formula	space group	case	theory	conduction band minimum below the vacuum level [eV]
TlHgAsS3	Cmce	(110)-oriented surface, Tl termination above S and 2 S, from the bulk band edges	HSE06	3.7
Mg5Ni3O8	R-3m	(01-12)-oriented surface, Mg3NiO4 termination above Mg2Ni2O4, from the bulk band edges	HSE06	0.4